Computed values

## Ru$_{3}$Y$_{4}$Zn (space group P4/mmm)
r²SCAN results
spectral width of the hyperbolic regime: 0.00 eV
mean ε2 over 800–2500 nm (interband only, no Drude term): 37